Calculated properties

* Ta-doped InGaZnO4 (R3m, 25% of In sites substituted, 3.1×10²¹ cm⁻³), crystal with separate Ga and Zn layers, neutral dopants in a periodic supercell, undoped r2SCAN lattice parameters, without SOC: HSE06 on r2SCAN geometries (remark: not checked against measurements) mean energy of the lowest minority-spin Ta d level in the conduction band (above the valence band edge) 5.41 eV, bottom of the lowest minority-spin Ta d level in the conduction band (above the valence band edge) 5.27 eV, top of the lowest minority-spin Ta d level in the conduction band (above the valence band edge) 5.62 eV, filling of the lowest minority-spin Ta d level in the conduction band 0.0 %, share on Ta of the lowest minority-spin Ta d level in the conduction band 51 %
* Ta-doped InGaZnO4 (R3m, 25% of Ga sites substituted, 3.1×10²¹ cm⁻³), crystal with separate Ga and Zn layers, neutral dopants in a periodic supercell, undoped r2SCAN lattice parameters, without SOC: HSE06 on r2SCAN geometries (remark: not checked against measurements; dopant states pin the Fermi level, so the carrier count is an estimate) mean energy of the lowest minority-spin Ta d level in the conduction band (above the valence band edge) 5.61 eV, bottom of the lowest minority-spin Ta d level in the conduction band (above the valence band edge) 5.58 eV, top of the lowest minority-spin Ta d level in the conduction band (above the valence band edge) 5.69 eV, filling of the lowest minority-spin Ta d level in the conduction band 0.0 %, share on Ta of the lowest minority-spin Ta d level in the conduction band 62 %